DFT results

When the zirconium-gallium pair (Zr_Si–Ga_Si) in alpha-quartz SiO₂ (space group No. 154) (charge 0, spin 1/2, about C1 symmetry, nucleus: Si with 4 O at 1.60 to 1.62 Å, 4.18 Å from the atom with the most spin) is calculated with r2SCAN on HSE06 geometries (remark: HSE06, which gave the structure, may spread the hole too far), the site spin magnetisation (Voronoi-cell integration) is 0.000 electrons.
When an ordered monolayer of the thiol C11H25NS (R-SH → RS* + H*, R = 11-aminoundecyl, H* on a surface anion) on bare m-HfO₂(001) surface (3.79 molecules per nm², 1 per cell) is calculated with r2SCAN+rVV10 on rev-vdW-DF2 geometries (remark: this kind of calculation missed its lab check; such changes were mostly too negative; the surface may rebuild to a lower form), the WF shift vs. uncoated substrate (flat-band vacuum-level step) is -1.13 eV.